Q: What does DFT-r2SCAN give for CoMo3Zr2 (space group P63/mmc, No. 194)?
A: The Mo NQCC (absolute value) is 2.85 MHz, the frequency of the uppermost Mo NQR line is 0.808 MHz, the Co-site V_zz is -4.43 ×10²¹ V/m², the η of the EFG at Co is 0.02, the Co NQCC (absolute value) is 45.0 MHz and the frequency of the uppermost Co NQR line is 9.65 MHz.

Task: estimate the DFT-r2SCAN result for ZnRhNi6 (space group Fmmm, No. 69).
Answer: Rh-site V_zz 3.88 ×10²¹ V/m², η of the EFG at Rh 0.56, Zn-site V_zz -2.67 ×10²¹ V/m², η of the EFG at Zn 0.42, Zn NQCC (absolute value) 7.86 MHz and frequency of the uppermost Zn NQR line 2.28 MHz

Task: estimate the DFT-r2SCAN result for ordered CaNi2As1.5P0.5 (space group P-4m2, No. 115).
Answer: ε″ (interband, 0.5 eV) 58, ε″ (interband, 0.75 eV) 44, ε″ (interband, 1 eV) 32, ε″ (interband, 1.25 eV) 23, ε″ (interband, 1.5 eV) 15 and ε″ (interband, 2 eV) 9.1

Q: What does DFT-r2SCAN give for EuZnGe (space group P63/mmc)?
A: The E_f is -0.67 eV/atom.